Computed values

According to r2SCAN+U, MgFe2(PO4)2(OH)2·8H2O in P-1 has a m*<sub>h</sub> (∥ [1−10]) of 1.1 m_e and an effective hole mass 19° away from the [110] direction of 20 m_e.